Computed values

Compound  Theory  Y–H internuclear separation for the new bond in the first-listed product [angstrom]  Mayer bond order of the new Y-H bond in the first product  Hirshfeld charge q(Y) in the first product [e]  new Al–Cl bond length in the second product [angstrom]  Mayer bond order between the newly bonded Al and Cl atoms in the second product  Hirshfeld (stockholder) charge on the second product's Al atom [e]
gas-phase ligand-exchange reaction YCl3 + AlH(CH3)2 → YHCl2 + Al(CH3)2Cl  ωB97X-D3(BJ)  1.97  0.95  0.86  2.11  1.14  0.58